## aqueous silicon–hydrogen bond oxidation in the SiH2(GeH3)–H cluster model of SiGe with H2SO5 as the oxidant, extra explicit H2O: 3, etchant: 1 M and preassociated, oxidation: single-step
PBE0-D3(BJ)/SMD//B3LYP-D4 results
remark: this method missed its lab check; the change with temperature is unreliable; B3LYP-D4 and ωB97M-V disagree, so the saddle may be misplaced
log10 of the Eyring rate constant per bond (s⁻¹) at 80 °C and 1 M preassociated etchant: -4.3
log10 of the Eyring rate constant per bond (s⁻¹) at 130 °C and 1 M preassociated etchant: -3.1

## a-SiO2 at a surface coverage of 4.1 OH/nm², reaction (O)2Al(OiPr)* + H2O → (O)2Al(OH)* + iPrOH (co-reactant's ligand exchange; following O-H* + AlMe2(OiPr) → O-AlMe(OiPr)* + CH4 and then O-H* + O-AlMe(OiPr)* → (O)2Al(OiPr)* + CH4; the grafted Al is bonded to two O, one OH and one Si of the surface), lateral cell size 1.45 nm²
HSE06-D3(BJ)//r²SCAN+rVV10 results
remark: one patch of a glass that a learned potential made
calculated energy gap of the unreacted thin slab including surface states: 6.74 eV
position of the slab's highest filled level on the vacuum scale prior to the reaction step: -8.02 eV
position of the initial slab's lowest empty electronic state relative to E_vac: -1.27 eV
calculated thin-slab band gap including surface states at the transition state: 6.72 eV
calculated E_LUMO − E_HOMO of the thin slab after the step (surface states counted, any volatile product removed): 7.36 eV
highest occupied level of the slab relative to the vacuum level after the reaction and removal of any gaseous product: -9.15 eV

## bare W(110), band of the bend of NH bonded to C and two W (mixed with the bend of CH bonded to two C and W; the lower in wavenumber of 2 such; 2 modes per cell) at the reacting site after the step aniline → NHPh* + H* (aniline dissociates at a bond to H), 1.1 nm² cell
PBEsol results
remark: such values missed their lab check in r2SCAN+rVV10; the product may have lower forms
intensity-weighted ⟨ν̃_harm⟩: 622 cm⁻¹

## Al(CH3CH(CH2)CH3)Br2* -> AlBr2* + CH3CH(CH2)CH3* on D023-ZrAl3(110), Al terminated
RPBE//rev-vdW-DF2 results
transition-state energy relative to the adsorbed reactant: 0.44 eV
TS energy vs. gas-phase reactant: -0.54 eV

## the aqueous cleavage of the Si-Ge bond of Si(OH)2-Ge on an edge of a ten-atom cage cut from silicon and capped with H, as on a (100) face, with Si elsewhere (a cluster model of SiGe) by OH⁻, 3 further explicit waters, etchant at 1 mol/L, associative path
PBE0-D3(BJ)/SMD//B3LYP-D4 results
remark: this method missed its lab check; in ωB97M-V/SMD it lies below a neighboring minimum, so is no barrier from that side
Gibbs energy at 25 °C of the second transition state, where the silicon–germanium bond breaks, referenced to infinitely separated reactants: -1.7 kJ mol⁻¹

## amorphous SiOCN (hydrogen content 11 at.%, cell composition Si40O40N18C10H14), reaction Si-N + H2S → Si-SH + H-N of one molecule with one Si-N bond, at one 1.75 Å bond picked for a low product, with the attacked Si bonded to 2 O and 2 N, and the leaving N to 3 Si at angles of 125° and 126° to the bond, before the molecule comes
r²SCAN+rVV10 results
remark: the glass is a bond-switching model
QTAIM charge of the attacked Si center: 3.18 e
net Bader charge on the departing N: -2.29 e

## amorphous In-Ga-Zn oxide (In:Ga:Zn = 10:1:1), In atom (bonded to 5 O; 3.57 Å from the defect) at interstitial H (charge +1; as a hydroxyl; nearest metals In at 2.5 Å, In at 2.6 Å, In at 2.6 Å, In at 2.8 Å and In at 3.1 Å)
LAK on r²SCAN geometries results
remark: such values missed their lab check, which had only other elements; a learned potential made the glass; includes a lasting rearrangement of the glass
C_Q (e²qQ/h) of ¹¹⁵In: 173 MHz

## gas-phase dissociative ionization e⁻ + Ti(GeH3)(NMe2)3 → Ti(GeH3)(NMe2)2⁺ + NMe2 + 2 e⁻
PBE0-D3(BJ)//ωB97X-D3(BJ) results
remark: not checked against measurements; a ground state's spin is unsure
thermochemical reaction threshold ΔE(0 K): 9.80 eV

## amorphous indium gallium zinc oxide with an atomic ratio of In:Ga:Zn = 1:1:4, Zn atom (bonded to 4 O; to 5 O without the defect; 2.18 Å from the defect) at an O vacancy (charge 0; the missing O was bonded to 2 In and 2 Zn; nearest metals In at 1.5 Å, Zn at 1.8 Å, Zn at 2.2 Å, Ga at 3.0 Å and In at 3.1 Å)
HSE06 on r²SCAN geometries results
remark: such values missed their lab check; a learned potential made the glass
⁶⁷Zn quadrupolar coupling constant C_Q: -7.5 MHz

## Te_S + V_S (same atomic plane) in a free-standing 2H-MoS2 ML
rev-vdW-DF2 results
remark: a lower bound, as the guest's own compounds aren't counted; not checked against measurements
zero-charge defect formation energy, molybdenum-rich growth conditions, solid Te as reference phase: 1.24 eV
zero-charge defect formation energy, sulfur-rich growth conditions, solid Te as reference phase: 3.91 eV

## cluster of 6 Au atoms on Si(111) with each top Si atom bonded to one CH3, lowest-lying isomer found, unreacted with the support
HSE06+D3(BJ)//r²SCAN+rVV10 results
remark: the same calculation in r2SCAN+rVV10 missed its lab check; may include a change of the surface itself; an atom lies within the surface; includes the cost of raising sunken adatoms to the surface; the intact adatom is only metastable; rests on an intact structure that is metastable against reacting with the surface
energy gain per atom on clustering of isolated adatoms (positive if clustering is favorable): 1.64 eV

## molybdenum on the aluminum site near the a-Al2O3/1L-MoS2 interface, 2.3 Å deep in the a-Al2O3 layer measured from interface 1, bonded to 4 O
TASK results
remark: one site in one model; the glass itself may hold the carrier; includes a wider rearrangement of the stack; not converged with the cell's size; the same calculation in HSE06 missed its lab check
ε(+3/+2) − E_VBM (monolayer MoS2): 0.57 eV

## gas-phase protolysis SiH(CH3)3 + CH3C(O)OH → SiH(CH3)2(OC(CH3)(O)) + CH4
ωB97X-D3(BJ) results
Si–O internuclear separation for the new bond in the first-listed product: 1.70 Å
Si-O Mayer BO (bond formed, product 1): 1.01
Hirshfeld atomic charge of silicon in product 1: 0.43 e
d(H–C) of the new bond in the second product: 1.10 Å
Mayer bond order of the new H-C bond in the second product: 1.00

## Os (P63/mmc), vacancy-assisted nickel migration, on the Os sublattice, in a pair with one Os vacancy
RPBE on r²SCAN geometries results
remark: the same calculation in r2SCAN missed its lab check on differences between solutes
intrinsic diffusion activation energy (equilibrium vacancies): 5.52 eV
Q at fixed vacancy concentration: 2.44 eV

## amorphous indium gallium zinc oxide with an atomic ratio of In:Ga:Zn = 2:3:1, O atom (bonded to 1 In, 2 Ga and 1 Zn; 2.89 Å from the defect) at interstitial H (charge -1; as a hydroxyl; nearest metals Ga at 2.5 Å, In at 2.7 Å, Ga at 2.9 Å, In at 2.9 Å and Ga at 3.1 Å)
LAK on r²SCAN geometries results
remark: such values missed their lab check; a learned potential made the glass; metals trap two of the electrons, and in HSE06 such forms are almost never as stable as charge +1
nuclear quadrupole coupling constant C_Q of ¹⁷O: 3.85 MHz

## zinc blende Zn0.67Mg0.33O doped with Sn on 4.17% of cation sites, charge-compensated by cation vacancies on 4.17% of cation sites, zero external stress, random alloy modelled by one Zn28Mg16Sn2O48 SQS
r²SCAN results
remark: not checked against measurements
unit-cell parameter a: 4.581 Å